Mg5Na2B4N8 [C222]; r2SCAN meta-GGA; formation enthalpy -1.0 eV/atom
Ga4PtCsSi2 [P4/mmm]; r2SCAN meta-GGA; formation enthalpy -0.2 eV/atom